LAK on r2SCAN geometries predicts that an O atom (neighbours Ga at 1.88 Å (which has 4 O), Zn at 2.00 Å (4 O), Zn at 2.13 Å (4 O), In at 2.26 Å (4 O); 3.31 Å from the defect) at an O vacancy (charge +1; the missing O was bonded to 2 In and 1 Ga; nearest metals In at 1.9 Å, In at 2.2 Å, Ga at 2.9 Å, Ga at 3.2 Å and Zn at 3.2 Å) in InGaZnO4 in a low-density amorphous state at 5.53 g/cm³ (remark: a learned potential made the glass; this form is never the stable one in HSE06) has a s-orbital spin population in the atom's PAW sphere of 0.005 electrons and a p-projected spin density integrated over the atomic PAW sphere of 0.060 electrons.